β1-Cu<sub>3</sub>Al (Fm-3m), uniaxially strained by +1.5% along [111] by EAM (force field) → cell volume per atom 11.3 Å³ per atom